Calculated properties

Calculations on AlIn2Zr in No. 139 with r²SCAN yield a formation energy of -0.35 eV per atom.
Calculations on Cl6KLiPd in No. 149 with rSCAN (remark: doubtful: it includes the strain energy of another functional's geometry) yield a formation energy of -1.25 eV per atom.
Calculations on Ir2RuW3 in No. 123 with r2SCAN+SOC yield a formation energy of -0.15 eV per atom.
With OFR2, we obtain for vacancy-ordered double perovskite Br6Cs2Te (remark: doubtful: it includes the strain energy of another functional's geometry) a formation energy of -1.32 eV per atom.
Calculations on GaAl2P3 in Cc with HSE yield a formation energy of -0.65 eV per atom.
Calculations on Hg3MgSeTe3 in No. 160 with GGA-PBEsol yield a formation energy of -0.32 eV per atom.
Calculations on AlHf2Nb in No. 63 with r²SCAN yield a formation energy of -0.25 eV per atom.
Calculations on W4Mo3C7 in P-6m2 with OFR2 (remark: doubtful: it includes the strain energy of another functional's geometry) yield a formation energy of -0.26 eV per atom.
With vdW-DF-C09, we obtain for Cd2SiGePAs3 in P1 a formation energy of -0.06 eV per atom.
With r2SCAN+SOC, we obtain for Ge2MoSi4Ta2 in No. 5 (remark: doubtful: it includes the strain energy of another functional's geometry) a formation energy of -0.31 eV per atom.
Calculations on C4Hf2TiW in No. 160 with LDA (remark: doubtful: it includes the strain energy of another functional's geometry) yield a formation energy of -0.78 eV per atom.
With r²SCAN, we obtain for HgMgS4Te4Zn6 in No. 6 (remark: doubtful: it includes the strain energy of another functional's geometry) a formation energy of -0.67 eV per atom.
With r²SCAN, we obtain for AlCo2Si in No. 225 a formation energy of -0.53 eV per atom.
With GGA-PBEsol, we obtain for Al2Ga3Y in No. 164 a formation energy of -0.36 eV per atom.
When As2Se3 (phase not stated) is measured, the formation enthalpy is -102.6 kJ/mol. Calculations on As2Se3 in No. 12 with PBEsol+D3 (remark: doubtful: it includes the strain energy of another functional's geometry) yield a formation energy of -0.11 eV per atom.
Calculations on Nb2TaW6 in No. 12 with HSE (remark: doubtful: it includes the strain energy of another functional's geometry) yield a formation energy of -0.07 eV per atom.
Calculations on Cr2CuN in No. 59 with LDA (remark: doubtful: it includes the strain energy of another functional's geometry) yield a formation energy of -0.30 eV per atom.
With PET-MAD-S 1.6 (machine-learned potential), we obtain for Au2ScSi in No. 63 a formation energy of -0.63 eV per atom.
Calculations on AlBaPd2 in No. 59 with MS-PBEl (remark: doubtful: it includes the strain energy of another functional's geometry) yield a formation energy of -0.74 eV per atom.
With MACE-MPA-0 (machine-learned potential), we obtain for Au2Pb2Sn2Sr3 in No. 8 a formation energy of -0.57 eV per atom.
Calculations on BiCuF2S in No. 63 with PET-MAD-S 1.6 (machine-learned potential) yield a formation energy of -1.48 eV per atom.
With GGA-PBEsol, we obtain for ordered Hf0.25Ti1.75N in No. 44 a formation energy of -1.44 eV per atom.
Calculations on MgCu2GeSe4 in I-42m with HSE yield a formation energy of -0.63 eV per atom.
With r²SCAN, we obtain for CaGaPt2Sn in No. 129 a formation energy of -0.85 eV per atom.